{"compound": "YN(100)/Sr3GeO(010) interface, fit 3", "method": "r²SCAN+rVV10", "d_min (film–substrate) [Å]": 2.18, "interface dipole Δ [eV]": 0.611}